Simulation summary

amorphous In-Ga-Zn oxide (In:Ga:Zn = 4:2:3), O atom (bonded to 2 In and 2 Ga; 2.94 Å from the defect) at an O vacancy holding two H (charge 0; as two H on metals; the missing O was bonded to 3 In and 1 Zn; nearest metals Zn at 2.1 Å, In at 2.2 Å, In at 2.3 Å, In at 2.5 Å and Zn at 3.1 Å)
functional: r2SCAN meta-GGA
remark: such values missed their lab check; a learned potential made the glass
¹⁷O C_Q: 3.76 MHz
electric-field-gradient (EFG) asymmetry η: 0.40

vacancy-compensated Ca-doped Pca2₁ ZrO2, Ca on 3.12% of cation sites and vacancies on 1.56% of O sites, coherent with the (001) plane of the polar phase at +3% biaxial strain, in its own most stable orientation, one SQS supercell (Zr31CaO63)
functional: DFT (PBEsol)
remark: not checked against measurements
calculated bandgap energy (counting any defect levels): 3.55 eV

InP, O_P, energetically preferred configuration in each charge state
functional: r2SCAN meta-GGA
one third of the trace of the isotropic elastic dipole tensor, Tr(P)/3, in the +1 charge state with the Fermi energy at the valence-band edge (positive if the defect expands the lattice): -8.4 eV

SiI4 adsorbed on Ni-terminated δ-Ni2Si(100) (axes b < a < c)
functional: r²SCAN+rVV10//rev-vdW-DF2
remark: the same calculation in rev-vdW-DF2 missed its lab check on binding energies; some starts fell apart, so it may be short-lived
harmonic ΔG_ads at 200 °C, 10 Pa: -0.81 eV
harmonic ΔG_ads at 300 °C, 10 Pa: -0.55 eV
harmonic ΔG_ads at 400 °C, 10 Pa: -0.29 eV

Ti-doped polar orthorhombic ZrO2 (Pca2₁) with Ti on 3.12% of cation sites, stress-free boundary conditions, one quasirandom Zr31TiO64 simulation cell, whole-cell polarization switching that swaps polar and spacer layers
functional: DFT-LDA
remark: not checked against measurements
end-point energy difference of the switching path (final minus initial) at fixed dopant arrangement: 0.0 meV per formula unit
Ps along c (ΔP/2): 56.6 μC/cm2

a-HfO2 surface, F surface density 6.7 nm⁻², reaction Hf* + 4 F* + 4 C2H6(g) → Hf vacancy + Hf(C2H5)4(g) + 4 HF(g) at a top Hf atom (originally bonded to 5 F and 1 O), 1.19 nm² slab cell
functional: ωB97M-V//r²SCAN+rVV10
remark: r2SCAN+rVV10 missed its lab check on which materials etch; one patch of a glass that a learned potential made; the surface is metastable, as it has a lower form
overall ΔE per removed atom: 14.43 eV

gas-phase dissociative electron attachment e⁻ + TaCl4(OtBu) → TaCl3(OtBu)⁻ + Cl
functional: B2GP-PLYP-D3(BJ)//ωB97X-D3(BJ)
remark: not checked against measurements
0 K thermochemical threshold energy: 2.63 eV

O vacancy with added H near the amorphous HfO2/amorphous SiO2 interface, a-HfO2 side of interface 1, d = 0.3 Å
functional: HSE06 hybrid DFT
remark: one site in one model; the passivant doesn't stay bonded at the defect; includes a wider rearrangement of the stack; this method missed its lab check
+3/+1 CTL referenced to the VBM of amorphous HfO2: 2.49 eV

polar orthorhombic (Pca21) Hf0.5Zr0.5O2 with Lu on 18.8% of the cation sites and compensating vacancies on 4.69% of the O sites, stress-free, one quasi-random Hf13Zr13Lu6O61 cell, single domain, axis 1 the long one and 3 along the polarization as counted from fluorite
functional: r²SCAN+rVV10
remark: not checked against measurements; the polar phase is strongly distorted
elastic stiffness C11: 358 GPa
elastic stiffness C22: 389 GPa
elastic stiffness C33: 390 GPa
elastic stiffness C23: 135 GPa
elastic stiffness C13: 118 GPa
elastic stiffness C12: 139 GPa

perovskite-type SrTiO3/SrZrO3 superlattice with (111) interfaces, 2 cation layers alternating with 2, unstressed Pc phase
functional: r²SCAN+rVV10
remark: not checked against measurements
mean distance between strontium and its coordinating neighbours: 2.716 angstrom
shortest nearest-neighbour bond length at Sr sites: 2.515 angstrom
effective number of neighbours coordinating strontium: 9.5
maximum displacement of strontium atoms from their ideal sites: 0.20 angstrom
mean distance between titanium and its coordinating neighbours: 1.972 angstrom
shortest nearest-neighbour bond length at Ti sites: 1.937 angstrom

low quartz (SiO2), Sn_Si, charge -1, spin 1/2, about C1 symmetry, nucleus: Sn with 4 O at 1.98 to 2.07 Å, part of the defect and with the most spin
functional: PBEsol on HSE06 geometries
remark: a lower, rearranged state exists
net unpaired spin inside the atomic Voronoi polyhedron: 0.404 electrons

one Ca atom on free-standing monolayer h-BN with a single B vacancy whose 3 rim atoms are replaced by O
functional: r²SCAN+rVV10
remark: not checked against measurements
ΔE‡ for passage through the sheet, relative to the landing site: 2.68 eV

gaseous TeCl(SH), name: chloro(sulfanyl)tellurium
functional: binary-encounter-Bethe (BEB) theory on Hartree-Fock orbitals with an ωB97M-V threshold
remark: not checked against measurements
rate coefficient for ionization by electron impact (Maxwell–Boltzmann distribution, k_BT_e = 2 eV): 5.6e-16 m³/s
rate coefficient for ionization by electron impact (Maxwell–Boltzmann distribution, k_BT_e = 3 eV): 3.9e-15 m³/s
rate coefficient for ionization by electron impact (Maxwell–Boltzmann distribution, k_BT_e = 5 eV): 2.2e-14 m³/s
rate coefficient for ionization by electron impact (Maxwell–Boltzmann distribution, k_BT_e = 10 eV): 9.9e-14 m³/s

amorphous Al2O3 with a surface fluorine density of 7.2 nm⁻², surface Al atom (bonded to F and 4 O, and to N of the adsorbate; 1.7 Å below the adsorbate-free surface's top heavy atom) beside intact adsorbed pyridine, θ = 0.90 nm⁻²
functional: HSE06 ΔSCF on r²SCAN+rVV10 geometries
remark: its lab check passed, but had no case like this; one small patch, and a learned potential made the glass; the surface is metastable, as it has a lower form; its calibration, in a metal, may not carry over
Al 2p3/2 XPS binding energy referred to the vacuum level of the surface before adsorption and calibrated to a single measured peak: 81.52 eV

bare Si(100), with buckled dimers (p(2×2)), B atom (in BCl2; bonded to 2 Cl, and to Si of the surface) of reacted BCl3 (split into BCl2 (on Si) and Cl (on Si)), coverage 0.85 per nm²
functional: HSE06 ΔSCF on r²SCAN+rVV10 geometries
remark: not checked against measurements; other products may be lower; less sure, as electrons probably drifted into a level that the hole pulls down
B 1s binding energy shift relative to B bonded to 3 Cl in gas-phase BCl3: -3.77 eV

O vacancy in the near-interface region of SiO2 on polar-face 4H-SiC, 0.9 Å into the amorphous SiO2 from interface 1, the Si face, (0001), of 4H-SiC against SiO2, total charge +1, reaction: Si-H-Si → Si-Si + H on a nearby anion
functional: HISS
remark: one path at one site in one model; not checked against measurements
forward barrier height: 2.63 eV

BAs (F-43m), Tl substituting for B at the (111) coherent twin boundary, rotation-type twin, total supercell charge 0
functional: r²SCAN (VASP)
thallium Bader net charge at the nearest site to the fault plane: 0.2 e
d_min(Tl–As) at the site closest to the fault plane: 2.447 angstrom
off-center displacement of Tl at the site closest to the fault plane: 0.03 angstrom
Q_Bader(Tl), far from the fault: 0.2 e
shortest nearest-neighbour distance d(Tl–As) at a site remote from the fault: 2.443 angstrom
Tl off-site displacement (far from the fault plane): 0.01 angstrom

amorphous In-Ga-Zn oxide (In:Ga:Zn = 1:1:4), Zn atom (neighbours O at 1.93, 1.95 and 1.95 Å; nearest metal Zn at 2.85 Å; 1.87 Å from the defect) at an O vacancy (charge +1; the missing O was bonded to 4 Zn; nearest metals Zn at 1.9 Å, Zn at 1.9 Å, Zn at 2.7 Å, Zn at 2.7 Å and Zn at 3.4 Å)
functional: r2SCAN meta-GGA
remark: a learned potential made the glass; it may ionize in a larger cell; this form is never the stable one in HSE06
atomic s spin population ρs in the PAW sphere: 0.024 electrons
atomic p spin population (PAW sphere): 0.032 electrons
atomic d spin population ρd within the PAW radius: 0.017 electrons

low-density amorphous structure of InGaZnO4 at 5.53 grams per cubic centimetre, In atom (bonded to 5 O; 3.37 Å from the defect) at interstitial H (charge +1; as a hydroxyl; nearest metals Zn at 2.4 Å, In at 2.6 Å, In at 2.7 Å, Ga at 2.9 Å and In at 3.4 Å)
functional: r2SCAN meta-GGA
remark: such values missed their lab check, which had only other elements; a learned potential made the glass; includes a lasting rearrangement of the glass
¹¹⁵In nuclear quadrupole coupling constant (C_Q): 173 MHz
electric-field-gradient (EFG) asymmetry η: 0.36

bare TiN(100) surface relative to an amorphous Si3N4 surface with NH2 and NH densities of 4.3 and 4.3 nm⁻², initial uptake of tricarbonyl(trimethylenemethane)ruthenium after the inhibitor HCOOH (100 Pa; a full layer wherever it stays), at 10 Pa precursor
functional: transition-state theory on r²SCAN+rVV10 (no better than guessing on published processes)
remark: this method missed its lab check on sticking probabilities; first steps on ideal surfaces, not a film's selectivity; one patch of a glass that a learned potential made; the limits are for a further step that takes 1 s or no time; the slab has a lower form; this approach missed its lab check on selectivity; uptake on Si3N4 is rough; uptake on TiN(100) is rough
lower limit of log10(uptake rate on TiN(100) / uptake rate on Si3N4) at 150 °C: -11.7
lower limit of log10(uptake rate on TiN(100) / uptake rate on Si3N4) at 250 °C: -9.5
lower limit of log10(uptake rate on TiN(100) / uptake rate on Si3N4) at 350 °C: -7.9
upper limit of log10 of the uptake rate on TiN(100) over that on Si3N4 at 150 °C: -3.2
upper limit of log10 of the uptake rate on TiN(100) over that on Si3N4 at 250 °C: -0.6
upper limit of log10 of the uptake rate on TiN(100) over that on Si3N4 at 350 °C: -0.5

TiSi2 (Fddd), Al on Ti's site, with a the shortest axis and c the longest
functional: LAK + defect scattering theory
remark: not checked against measurements
direction-averaged residual resistivity per atomic percent in the dilute limit: 24.1 μΩ cm per at.%

an adlayer of CH on Al-terminated γ-TiAl(110), 1.37 nm² cell
functional: rev-vdW-DF2
work function Φ at 6.6 nm⁻²: 3.67 eV
average Bader charge per adsorbate at a coverage of 6.6 nm⁻²: -1.80 e

beta-Si3N4, Va_N–Mg_Si center, N site with Si coordination number 3 and average bond distance 1.73 Å, supercell moment 0 μB for charge -1, 1 μB for charge -2
functional: DD-r²SCAN
remark: from an extrapolated curve; such barriers missed their lab check, and real ones can be far lower
classical thermal barrier for electron capture from the 1D configuration-coordinate model, starting charge state -1: 0.29 eV

gaseous RuCl2(NH2)⁻, triplet, anion of: amidodichlororuthenium
functional: ωB97X-D3(BJ)
stockholder (Hirshfeld) charge on Ru: 0.18 e
Hirshfeld charge per Cl atom: -0.47 e
Hirshfeld charge of the amido ligand: -0.24 e
Hirshfeld spin population ρ_spin(Ru): 1.74
Hirshfeld ρs per Cl atom: 0.06
Hirshfeld-integrated spin density on the amide (NH2) ligand: 0.14